Simulation summary

Task: estimate the r2SCAN result for GaZnAuMg [R3m, no. 160].
Answer: average QTAIM charge of Mg 1.59 e, average QTAIM charge of Au -1.49 e, average QTAIM charge of Zn 0.00 e and average QTAIM charge of Ga -0.10 e

Q: What does r2SCAN give for PtRuNbTa [Pmmm, no. 47]?
A: The average QTAIM charge of Ta is 1.16 e, the average QTAIM charge of Nb is 1.10 e, the average QTAIM charge of Ru is -0.75 e and the average QTAIM charge of Pt is -1.52 e.

Task: estimate the r2SCAN result for WGaNaO<sub>5</sub> [C2/c, no. 15].
Answer: average QTAIM charge of Na 0.91 e, average QTAIM charge of Ga 1.98 e, average QTAIM charge of W 3.23 e and average QTAIM charge of O -1.22 e

Q: What does r2SCAN give for BiHf<sub>2</sub> [I4/mmm, no. 139]?
A: The average QTAIM charge of Hf is 0.57 e and the average QTAIM charge of Bi is -1.14 e.

Q: What does r2SCAN give for In<sub>3</sub>Ni<sub>2</sub>Mg<sub>4</sub> [C2/m, no. 12]?
A: The average QTAIM charge of Mg is 1.49 e, the average QTAIM charge of Ni is -1.57 e and the average QTAIM charge of In is -0.93 e.

Task: estimate the r2SCAN result for C-type indium metaphosphate [Cc, no. 9].
Answer: average QTAIM charge of In 2.19 e, average QTAIM charge of P 3.90 e and average QTAIM charge of O -1.54 e

Q: What does r2SCAN give for Ga<sub>2</sub>Zn<sub>2</sub>MgBa [P-3m1, no. 164]?
A: The average QTAIM charge of Ba is 1.17 e, the average QTAIM charge of Mg is 1.57 e, the average QTAIM charge of Zn is -0.58 e and the average QTAIM charge of Ga is -0.79 e.

Task: estimate the r2SCAN result for ordered Cs<sub>0.5</sub>Li<sub>0.5</sub>F [C2/c, no. 15].
Answer: average QTAIM charge of Cs 0.90 e, average QTAIM charge of Li 0.90 e and average QTAIM charge of F -0.90 e

Task: estimate the r2SCAN+U result for manganese(II) phosphate [P-1, no. 2].
Answer: average QTAIM charge of Mn 1.59 e, average QTAIM charge of P 3.87 e and average QTAIM charge of O -1.56 e

Task: estimate the r2SCAN result for OsLaSi<sub>3</sub> [I4mm, no. 107].
Answer: average QTAIM charge of La 1.55 e, average QTAIM charge of Os -1.92 e and average QTAIM charge of Si 0.12 e

Task: estimate the r2SCAN result for sodium tetracyanoborate [Fd-3m, no. 227].
Answer: average QTAIM charge of Na 0.90 e, average QTAIM charge of B 2.13 e, average QTAIM charge of C 0.59 e and average QTAIM charge of N -1.35 e

Q: What does r2SCAN give for W<sub>2</sub>CsO<sub>2</sub>F<sub>9</sub> [P2/c, no. 13]?
A: The average QTAIM charge of Cs is 0.97 e, the average QTAIM charge of W is 3.31 e, the average QTAIM charge of O is -0.83 e and the average QTAIM charge of F is -0.66 e.

Q: What does r2SCAN+rVV10 give for Tl(IO3)3 [R-3]?
A: The average QTAIM charge of Tl is 1.80 e, the average QTAIM charge of I is 2.71 e and the average QTAIM charge of O is -1.10 e.

Q: What does r2SCAN give for MnScGe [Pnma, no. 62]?
A: The average QTAIM charge of Sc is 1.52 e, the average QTAIM charge of Mn is 0.19 e and the average QTAIM charge of Ge is -1.70 e.

Task: estimate the r2SCAN result for Sc2HfZn3 [P-3m1].
Answer: average QTAIM charge of Sc 1.44 e, average QTAIM charge of Hf 1.03 e and average QTAIM charge of Zn -1.31 e

Task: estimate the r2SCAN result for Sc3Co2Pt [P4/mmm].
Answer: average QTAIM charge of Sc 1.50 e, average QTAIM charge of Co -1.41 e and average QTAIM charge of Pt -1.69 e

Task: estimate the r2SCAN result for LaSi<sub>2</sub>P<sub>6</sub> [Cmc2<sub>1</sub>, no. 36].
Answer: average QTAIM charge of La 1.80 e, average QTAIM charge of Si 2.08 e and average QTAIM charge of P -0.99 e

Q: What does r2SCAN give for Cu<sub>2</sub>MgYGe<sub>2</sub> [P-3m1, no. 164]?
A: The average QTAIM charge of Y is 1.68 e, the average QTAIM charge of Mg is 1.62 e, the average QTAIM charge of Cu is -0.51 e and the average QTAIM charge of Ge is -1.14 e.

Q: What does r2SCAN give for Sn<sub>4</sub>Ga<sub>3</sub>AuBa<sub>2</sub> [P-4m2, no. 115]?
A: The average QTAIM charge of Ba is 1.30 e, the average QTAIM charge of Au is -0.97 e, the average QTAIM charge of Ga is -0.23 e and the average QTAIM charge of Sn is -0.23 e.

Task: estimate the r2SCAN result for Al<sub>3</sub>CoY<sub>3</sub>Ge<sub>2</sub> [P-62m, no. 189].
Answer: average QTAIM charge of Y 1.57 e, average QTAIM charge of Co -2.50 e, average QTAIM charge of Al 0.75 e and average QTAIM charge of Ge -2.23 e

Q: What does r2SCAN+rVV10 give for oxygen [P4<sub>2</sub>/mnm, no. 136]?
A: The average QTAIM charge of O is 0.00 e.

Q: What does r2SCAN give for ordered Cs<sub>0.5</sub>Rb<sub>0.25</sub>K<sub>0.25</sub>F [P2/m, no. 10]?
A: The average QTAIM charge of Cs is 0.89 e, the average QTAIM charge of Rb is 0.88 e, the average QTAIM charge of K is 0.88 e and the average QTAIM charge of F is -0.88 e.

Q: What does r2SCAN+rVV10 give for KNa(SH)2 [C2/m]?
A: The average QTAIM charge of K is 0.81 e, the average QTAIM charge of Na is 0.87 e, the average QTAIM charge of H is -0.06 e and the average QTAIM charge of S is -0.78 e.

Q: What does r2SCAN give for BaCuRuF7 [Cc]?
A: The average QTAIM charge of Ba is 1.78 e, the average QTAIM charge of Cu is 1.37 e, the average QTAIM charge of Ru is 1.83 e and the average QTAIM charge of F is -0.71 e.

Q: What does r2SCAN give for AuHf<sub>2</sub>C [P6<sub>3</sub>/mmc, no. 194]?
A: The average QTAIM charge of Hf is 1.80 e, the average QTAIM charge of Au is -1.38 e and the average QTAIM charge of C is -2.23 e.

Q: What does r2SCAN give for Sn<sub>2</sub>AgPdSr [I-4m2, no. 119]?
A: The average QTAIM charge of Sr is 1.43 e, the average QTAIM charge of Pd is -0.76 e, the average QTAIM charge of Ag is -0.45 e and the average QTAIM charge of Sn is -0.11 e.

Task: estimate the r2SCAN result for MnNi9Si2 [P4/mmm].
Answer: average QTAIM charge of Mn 0.69 e, average QTAIM charge of Ni -0.17 e and average QTAIM charge of Si 0.43 e

Task: estimate the r2SCAN+rVV10 result for barium arsenide [R-3c, no. 167].
Answer: average QTAIM charge of Ba 1.29 e and average QTAIM charge of As -1.93 e

Q: What does r2SCAN give for MgNi14Ir [Amm2]?
A: The average QTAIM charge of Mg is 1.60 e, the average QTAIM charge of Ni is -0.05 e and the average QTAIM charge of Ir is -0.93 e.

Q: What does r2SCAN+rVV10 give for CdSb<sub>2</sub>F<sub>8</sub> [C2/m, no. 12]?
A: The average QTAIM charge of Cd is 1.55 e, the average QTAIM charge of Sb is 2.26 e and the average QTAIM charge of F is -0.76 e.

Q: What does r2SCAN+rVV10 give for Cs<sub>3</sub>GeSe<sub>3</sub> [C2/c, no. 15]?
A: The average QTAIM charge of Cs is 0.78 e, the average QTAIM charge of Ge is 0.78 e and the average QTAIM charge of Se is -1.04 e.

Q: What does r2SCAN give for Ga<sub>2</sub>Pt<sub>9</sub>Co [P4/mmm, no. 123]?
A: The average QTAIM charge of Co is 0.82 e, the average QTAIM charge of Pt is -0.31 e and the average QTAIM charge of Ga is 0.99 e.